At the r2SCAN molecular dynamics level, the Te PKA in diantimony tritelluride (tetradymite structure, primary knock-on with 3 Sb bonds, 140 atoms at 0 K, r2SCAN+rVV10 cell, initial momentum along [-0.48 1 -0.52 -0.01], 46° from the nearest bonded neighbour, 0.2 Å impact parameter on the Te atom 4.3 Å ahead, recoil energy 14.3 eV, single run) shows an excess potential energy over the defect-free crystal at t = 7.62 fs of 0.24 eV, an excess potential energy over the defect-free crystal at t = 12.51 fs of 0.64 eV, an excess potential energy over the defect-free crystal at t = 17.49 fs of 1.26 eV, an excess potential energy over the defect-free crystal at t = 25.22 fs of 2.44 eV, an excess potential energy over the defect-free crystal at t = 36.23 fs of 3.58 eV and an excess potential energy over the defect-free crystal at t = 54.71 fs of 6.02 eV.
At the DFT-LDA level, cation-codoped polar orthorhombic ZrO2 containing Ba (6.25% of cation sites) and Ta (12.5% of cation sites) (0 GPa, Zr26Ta4Ba2O64 quasirandom supercell, single configuration) (remark: not checked against measurements) shows a mean electronic dielectric constant of 5.60.
According to r2SCAN meta-GGA, B migration by the interstitial mechanism in ZrSi2 (Cmcm) (at rest B takes a site of Si and pushes that atom out) (remark: not checked against measurements; an unconverged hop may be higher) has a classical energy barrier to three-dimensional migration (no ZPE) of 1.24 eV and a zero-point-corrected energy barrier to three-dimensional migration of 1.25 eV.
According to r2SCAN on HSE06 geometries, aluminum substituting for zirconium complexed with an oxygen monovacancy in monoclinic zirconium(IV) oxide (#14) (charge +2, spin 1/2, on the O site with 3 Zr at a mean 2.09 Å, about C1 symmetry, nucleus: O with 1 Al at 1.85 Å and 2 Zr at 2.09 to 2.20 Å, 2.38 Å from the atom with the most spin) (remark: in a test radical the isotropic part was over 25% off the all-electron value) has a ¹⁷O Fermi contact term of -40.2 MHz and an anisotropic part b of the ¹⁷O hyperfine interaction (A∥ = a_iso + 2b) of -23.3 MHz.
At the transition-state theory on RPBE//r2SCAN+rVV10 level, the reaction O-AlMe2* + glycol → O-AlMe(OCH2CH2OH)* + CH4 (co-reactant's ligand exchange; following O-H* + AlMe3 → O-AlMe2* + CH4; the grafted Al is bonded to one O and one OH of the surface) on hydroxylated α-cristobalite SiO2(101) (single silanols, 4.9 OH/nm²) (computational cell spanning 1.63 nm^2) (remark: r2SCAN+rVV10 missed its lab check on barriers) shows a log10 surface reaction rate constant (s⁻¹, from the adsorbed state, 100 °C) of -0.1, a log10 surface reaction rate constant (s⁻¹, from the adsorbed state, 200 °C) of 2.4, a log10 surface reaction rate constant (s⁻¹, from the adsorbed state, 300 °C) of 4.0 and a log10 surface reaction rate constant (s⁻¹, from the adsorbed state, 400 °C) of 5.1.
At the DFT (PBEsol) level, Ti randomly substituted for W in wolfram (#229) (c = 12.0/100 per lattice site) shows a calculated density of 18.0 g/cc and a (V − V_perfect)/V_perfect at equal number of lattice sites (uncertainty ≥ 0.5 pp) of -0.3 %.
According to rev-vdW-DF2, the reaction CH3OH* → CH3* + OH* on Mo(321) precovered with 3.6 N(CH3)2 per nm² (1.11 nm² cell) (remark: this method missed its lab check on clean surfaces' barriers) has an Ea from the adsorbed reactant of 0.72 eV, a reverse activation energy relative to the separately adsorbed products of 2.90 eV, a transition-state energy relative to the gas-phase reactant of 0.36 eV and a change in transition-state energy from the clean surface, with both energies relative to the gas of 0.61 eV.
At the r2SCAN+rVV10 level, the reaction Ca-O + H2 → Ca-H + H-O of one molecule with one Ca-O bond in vitreous CaMgSi2O6 (one representative 2.36 Å Ca–O bond, attacked Ca bonded to 6 O, leaving O bonded to 1 Si, 1 Mg and 1 Ca at 104° and 129° to the bond) (remark: not checked against measurements; a learned potential made the glass; the search is unsure in glasses with a metal) shows an E(pre-reaction complex) − E(empty glass) − E(free molecule) of -0.02 eV.
At the ωB97X-D3(BJ) level, the gas-phase insertion reaction of SiHCl with SiCl(CH3)3 giving CH3SiHClSiCl(CH3)CH3 shows an activation entropy ΔS‡ at 298 K and 1 bar for the singlet pathway from isolated reactants of -174.1 J/(mol K) and a ΔE_ZPE (singlet TS minus separated reactants) of 8.1 kJ mol⁻¹.
According to rev-vdW-DF2, the band of the bend of OH bonded to two Hf (the higher in wavenumber of 2 such; 3 modes per cell) at the reacting site before the step O-H* + TiCl4 → O-TiCl3* + HCl on hydroxylated (-111) surface of monoclinic HfO2 with 2.3 terminal OH/nm² and 2.3 bridging OH/nm² (slab model with a cell area of 1.3 nm²) (remark: not checked against measurements) has an integrated IR absorption intensity per cell, polarised along the surface normal of 2.8 km/mol.
According to r2SCAN meta-GGA, B on Si's site next to interstitial Fe in diamond cubic Si (Fd-3m) (charge +1, Cs but nearly C3v symmetry) has a mean B–Si distance over 4 neighbors of the defect B atom in a 64-site cell with one k-point of 2.141 angstrom and a net spin magnetic moment of 4 Bohr magnetons.
According to HISS, lithium substituting for gallium complexed with magnesium substituting for gallium in gallium mononitride (net spin moment: 2 μB for charge -1, 1 μB for charge -2) (remark: the pair isn't bound at some charges; such barriers missed their lab check, and real ones can be far lower) has a Marcus activation energy for electron capture by the defect in charge state -1 of 0.96 eV and a nonradiative hole capture barrier in the Marcus approximation, charge state -2 before capture of 0.09 eV.
According to rev-vdW-DF2, AlCpI2 adsorbed on Al-terminated D023-ZrAl3(110) (remark: some starts fell apart, so it may be short-lived) has a ΔZPE of adsorption of -0.03 eV, a q_Bader(ads) of -1.17 e, a change in work function due to adsorption of one adsorbate per 1.47 nm² of -0.05 eV and a highest harmonic wavenumber of the adsorbate of 3133 1/cm.
At the binary-encounter-Bethe (BEB) theory on Hartree-Fock orbitals with an ωB97M-V threshold level, gaseous PO2(OH) (name: hydroxodioxophosphorus) (remark: not checked against measurements) shows a σ_ion (total, electron impact, 15 eV) of 0.165 Å² and a σ_ion (total, electron impact, 20 eV) of 1.10 Å².
According to r2SCAN meta-GGA, Mg at the Ru(0001)/TiN(111) coincidence interface with Ti-terminated TiN (solute at the most open of the Ru sites, 1.01 nm² of interface per solute, matching 16:13 surface unit cells, rotated 13.9°, TiN at 0.3% and 0.3% strain) (remark: not checked against measurements; an idealized interface, with no sites tried inside the TiN) has a solute binding energy relative to a substitutional site in bulk Ru, negative if bound of -0.23 eV.
At the ωB97M-V/SMD//B3LYP-D4 level, the transition state for acid hydrolysis of the Mo-O bond of MoO2(OH)-OMoO2OH (a MoO3 cluster model) by H3O⁺ in water (6 further explicit waters, etchant at 1 mol/L, hydrolysis; at this point: Mo-O breaks) shows a WBI(Mo–O_leaving) of 0.10, a net atomic charge of the molybdenum centre from intrinsic atomic orbitals of 1.90 e and a charge of the departing O atom in the intrinsic atomic orbital basis of -0.62 e.